First-principles data

- Ag₄Ni₂La₃ in C2/m, no. 12: r2SCAN meta-GGA n(La 5d) per atom summed over filled states 2.3, lanthanum 5d band centre (filled states only, Fermi level at zero) -2.15 eV, n(La 4f) per atom summed over filled states 0.2, lanthanum 4f band centre (filled states only, Fermi level at zero) -1.81 eV, n(Ni 3d) per atom summed over filled states 8.9, nickel 3d band centre (filled states only, Fermi level at zero) -1.52 eV
- BaMgAgZn2 in Imm2: r2SCAN meta-GGA atomic volume 24.2 A^3/atom
- BaSbF5 in Pbcm: r2SCAN meta-GGA electric field gradient Vzz at Ba 2.33 ×10²¹ V/m², EFG asymmetry parameter η at the Ba site 0.71, Ba quadrupolar coupling constant CQ (absolute value) 13.3 MHz, highest ν_NQR(Ba) 7.19 MHz, electric field gradient Vzz at Sb -30.3 ×10²¹ V/m², EFG asymmetry parameter η at the Sb site 0.17
- C₁₈H₂₆N₄O₁₀S₂ in P-1, no. 2: r2SCAN+rVV10 ⟨q_Bader⟩(C) 0.20 e, ⟨q_Bader⟩(H) 0.29 e, ⟨q_Bader⟩(O) -1.37 e, ⟨q_Bader⟩(N) -1.33 e, ⟨q_Bader⟩(S) 4.05 e
- SnFe₄Zr in F-43m, no. 216: r2SCAN meta-GGA n(Zr 4d) per atom summed over filled states 3.3, zirconium 4d band centre (filled states only, Fermi level at zero) -2.23 eV, n(Fe 3d) per atom summed over filled states 6.7, iron 3d band centre (filled states only, Fermi level at zero) -2.45 eV, n(Sn 5s) per atom summed over filled states 1.4, tin 5s band centre (filled states only, Fermi level at zero) -8.28 eV
- RbK₃N₄O₁₂ in R32, no. 155: r2SCAN meta-GGA ⟨q_Bader⟩(Rb) 0.91 e, ⟨q_Bader⟩(K) 0.91 e, ⟨q_Bader⟩(N) 0.89 e, ⟨q_Bader⟩(O) -0.60 e
- UHgK₂I₆ in R3, no. 146: r2SCAN+U E_f -1.20 eV per atom
- Ga₃InPd₄La₂ in P-4m2, no. 115: r2SCAN meta-GGA n(In 5s) per atom summed over filled states 1.1, indium 5s band centre (filled states only, Fermi level at zero) -5.78 eV, n(In 5p) per atom summed over filled states 2.0, indium 5p band centre (filled states only, Fermi level at zero) -2.79 eV, n(Ga 4s) per atom summed over filled states 1.2, gallium 4s band centre (filled states only, Fermi level at zero) -6.56 eV
- GaPdBa₂ in R3m, no. 160: r2SCAN+rVV10 N_5d(EF) of Ba in states/(eV·Ba atom) 0.71, N_4d(EF) of Pd in states/(eV·Pd atom) 0.20, N_4s(EF) of Ga in states/(eV·Ga atom) 0.052, N_4p(EF) of Ga in states/(eV·Ga atom) 0.77
- GaRh₂P in P2₁/c, no. 14: r2SCAN meta-GGA ⟨q_Bader⟩(Rh) -0.30 e, ⟨q_Bader⟩(Ga) 0.58 e, ⟨q_Bader⟩(P) 0.02 e
- InHfPd₂ in P4/mmm, no. 123: r2SCAN meta-GGA bare plasma frequency ωpl 4.11 eV, RMS Fermi velocity 4.88 ×10⁵ m/s, product of electrical resistivity ρ and carrier mean free path λ 16.4 ×10⁻¹⁶ Ω m², minimum plasma frequency 2.87 eV, max. plasma freq. 4.61 eV, resistivity scaling figure of merit ρλ for the best axis 14.2 ×10⁻¹⁶ Ω m²
- Rh₅HfSc₂B₂ in P4/mbm, no. 127: r2SCAN meta-GGA spectral position of the reflectivity minimum 500 nm, reflectivity at the bottom of the spectral dip 41 %
- Au₂PdCa₈ in C2/m, no. 12: r2SCAN meta-GGA abs. cross section per particle volume (small sphere in water, 400–700 nm) 48 μm²/μm³, abs. cross section per particle volume (small sphere in water, 700–1350 nm) 7.8 μm²/μm³
- AlF₃ in P4/mbm, no. 127: r2SCAN meta-GGA bulk-to-shear modulus ratio 1.57, longitudinal wave velocity 8.68 km/s, S-wave velocity VS 5.10 km/s, Debye-averaged speed of sound 5.65 km/s, Debye temperature θD 737 K, κ_min 2.0 W/m-K
- InPdRhLa in P-6m2, no. 187: r2SCAN meta-GGA K0 85 GPa
- Co₃Na₅F₁₄ in P2₁/c, no. 14: r2SCAN+U hole mass along the b-axis 18 m_e, effective hole mass parallel to a 20 m_e
- Pd₂Fe in I4/mmm, no. 139: r2SCAN meta-GGA elastic constant C11 211 GPa, elastic constant C12 128 GPa, elastic constant C13 169 GPa, elastic constant C33 193 GPa, elastic constant C44 85.7 GPa, elastic constant C66 63.7 GPa
- Nb6Mo2Ga in P-3m1: r2SCAN meta-GGA real part of the dielectric constant at a wavelength of 633 nm -6.8, imaginary permittivity ε″ at 633 nm 29
- Ga₈NiZr₂ in P4/mmm, no. 123: r2SCAN meta-GGA elastic shear modulus 43.6 GPa, E-modulus 115 GPa, Poisson ratio (ν) 0.32, D_calc 7.34 g/cm3, hydrostatic bulk modulus 108 GPa, universal anisotropic index 0.18
- CuIrTaO6 in P42nm: r2SCAN meta-GGA average electron effective mass 2.40 m_e
- Ni₁₄GeSb in P4/mmm, no. 123: r2SCAN meta-GGA n(Sb 5s) per atom summed over filled states 1.6, antimony 5s band centre (filled states only, Fermi level at zero) -11.22 eV, n(Sb 5p) per atom summed over filled states 3.6, antimony 5p band centre (filled states only, Fermi level at zero) -5.56 eV
- CaRh6Sn3Si in P-6m2: r2SCAN meta-GGA DOS(EF) 0.52 per eV per atom
- ZnAgY₃ in Cmcm, no. 63: r2SCAN meta-GGA N_4d(EF) of Y in states/(eV·Y atom) 0.89, N_4d(EF) of Ag in states/(eV·Ag atom) 0.075, N_3d(EF) of Zn in states/(eV·Zn atom) 0.010
- Ga₃ZnTi₁₂ in P4/mmm, no. 123: r2SCAN meta-GGA n(Ga 4p) per atom summed over filled states 2.8, gallium 4p band centre (filled states only, Fermi level at zero) -2.62 eV